DFT results

1. langasite-type Sr3Fe3Si2NbO14, B_Si center, 1 out of 6: r2SCAN (remark: not the ground state) energy of substitution 3.7 eV